Simulation summary

amorphous InGaZnO4, O atom (bonded to 1 In, 2 Ga and 1 Zn; 4.00 Å from the defect) at interstitial H (charge -1; as a hydroxyl; nearest metals Zn at 2.3 Å, Ga at 2.3 Å, Ga at 2.5 Å, Ga at 2.6 Å and Zn at 2.9 Å) by HSE06 on r²SCAN geometries (remark: such values missed their lab check; a learned potential made the glass; it may ionize in a larger cell; metals trap two of the electrons, and in HSE06 such forms are almost never as stable as charge +1) => ¹⁷O QCC (C_Q) -4.06 MHz